Computed values

Crystal & Symmetry & Case & Functional & Result \\
\hline
InAl2Sb3 & P3m1 & (11-20) surface, 8.9 Å film & HSE06@PBE & electron affinity 3.73 eV \\
ordered Sc$_{0.75}$In$_{0.25}$N & C2/m & - & revTPSS & theoretical VBM–CBM gap 1.00 eV \\